Within r2SCAN+rVV10, the etch step (*Ge)2(*GeH)GeBr + HCl(g) → (*Ge)2GeBrCl + *GeH2 (HCl breaking the Ge-Ge dimer bond) on Ge(100)-(2×1), with one H on each dimer atom (1.28 nm² cell) is found to have a d(Ge–Cl) of the new bond in the product of 2.21 angstrom and a d(Ge–H) of the new bond in the product of 1.54 angstrom.